Calculated properties

formula; symmetry; functional; unit-cell parameter a [Å]; b [Å]; c [Å]
AlFeBO4; Pnma; PBE+U; 10.28; 5.795; 4.369